First-principles data

Cu3HgMnSbO6 [C2], start: r²SCAN+U by G0W0@r²SCAN+U -> CBM exchange splitting (G0W0, r²SCAN+U starting point) 0.00 eV, VBM spin splitting from G0W0 with an r2SCAN+U starting point 0.00 eV